First-principles data

At the DFT-LDA level, the (100) facet of Mo3B2 (P4/mbm, tetragonal) (6.0-Å-thick slab) (remark: doubtful: it includes the strain energy of another functional's geometry) shows a surface energy per unit area of 3.74 J/m².
At the SevenNet-l3i5 (machine-learned potential) level, the (010) facet of silicon dioxide (Pna21, orthorhombic) (7.1-Å-thick slab) shows a surface energy per unit area of 1.89 J/m². Experimentally, SiO2 (phase not stated) has a mean surface energy of 0.287 J/m².
At the MACE-MPA-0 (machine-learned potential) level, the (010) facet of Ti3CN2 (Immm, orthorhombic) (4.2-Å-thick slab) shows a surface energy per unit area of 1.87 J/m².
According to GGA-PBE, the (100) surface of ZrO2 (Pca21) (5.3 Å film) has a surface energy per unit area of 1.01 J/m². When ZrO2 (amorphous) is measured, the mean surface energy is 0.5 J/m² (surface in air, drop solution calorimetry).
According to SevenNet-0 (machine-learned potential), the (100) facet of hafnium germanate (I-4m2, tetragonal) (5.7-Å-thick slab) has a surface energy per unit area of 0.69 J/m².
According to GGA-PBE, the (110) facet of Si3C2Ge (C2221, orthorhombic) (9.1-Å-thick slab) (remark: doubtful: it includes the strain energy of another functional's geometry) has a surface energy per unit area of 1.17 J/m².
According to PET-OMAD-S (machine-learned potential), the (010) facet of TaNbSb2 (Imm2, orthorhombic) (9.3-Å-thick slab) has a surface energy per unit area of 1.87 J/m².
At the GGA-PBE level, the (11-20) facet of AgCrTe2 (R3m, rhombohedral) (6.2-Å-thick slab) shows a surface energy per unit area of 0.35 J/m².
At the GGA-PBEsol level, the (100) surface of TiGeSi (Fdd2) (3.7 Å film) shows a surface energy per unit area of 1.85 J/m².
At the GGA-PBE level, the (001) facet of TiRuSi (Pnma, orthorhombic) (10.9-Å-thick slab) shows a surface energy per unit area of 2.40 J/m².
At the r2SCAN meta-GGA level, the (001) facet of V2B3 (Cmcm, orthorhombic) (8.9-Å-thick slab) (remark: doubtful: it includes the strain energy of another functional's geometry) shows a surface energy per unit area of 3.70 J/m².
At the GGA-PBE level, the (010) facet of CoNiB2 (Amm2, orthorhombic) (8.8-Å-thick slab) shows a surface energy per unit area of 2.70 J/m².
At the PET-MAD-S 1.6 (machine-learned potential) level, the (11-20) facet of AlGaAs2 (P3m1, trigonal) (8.0-Å-thick slab) shows a surface energy per unit area of 0.69 J/m².
According to PET-MAD-S 1.6 (machine-learned potential), the (10-10) facet of wurtzite magnesium selenide (11.0-Å-thick slab) has a surface energy per unit area of 0.49 J/m².
According to MEAM (force field), the (11-20) facet of CoCu (P-6m2, hexagonal) (7.5-Å-thick slab) has a surface energy per unit area of 1.69 J/m².
At the DFT-LDA level, the (010) facet of TlBS3 (P21/c, monoclinic) (5.9-Å-thick slab) (remark: doubtful: it includes the strain energy of another functional's geometry) shows a surface energy per unit area of 0.14 J/m².
According to DFT-LDA, the (11-20) facet of Cd2SeTe (P3m1, trigonal) (4.4-Å-thick slab) has a surface energy per unit area of 0.34 J/m².
According to PET-OMAD-S (machine-learned potential), the (001) facet of NbW2Si6 (Fmmm, orthorhombic) (6.8-Å-thick slab) has a surface energy per unit area of 2.28 J/m².
According to GGA-PBE, the (11-20) surface of AlGaN2 (P3m1) (9.4 Å film) (remark: doubtful: it includes the strain energy of another functional's geometry) has a surface energy per unit area of 2.01 J/m².
At the r2SCAN meta-GGA level, the (010) facet of sodium bismuth disulfide (Fdd2, orthorhombic) (8.7-Å-thick slab) (remark: doubtful: it includes the strain energy of another functional's geometry) shows a surface energy per unit area of 0.32 J/m².
According to GGA-PBE, the (100) facet of InGa4P5 (Imm2, orthorhombic) (5.9-Å-thick slab) has a surface energy per unit area of 0.74 J/m².
According to PBE+D3, the (100) facet of In4GaP2As3 (Imm2, orthorhombic) (6.4-Å-thick slab) (remark: doubtful: it includes the strain energy of another functional's geometry) has a surface energy per unit area of 0.72 J/m².
At the GGA-PBEsol level, the (100) facet of Rh3Te2 (Cmcm, orthorhombic) (5.5-Å-thick slab) shows a surface energy per unit area of 1.06 J/m².
According to PET-OMAD-S (machine-learned potential), the (010) facet of InAlGa2S6 (Cm, monoclinic) (7.4-Å-thick slab) has a surface energy per unit area of 0.52 J/m².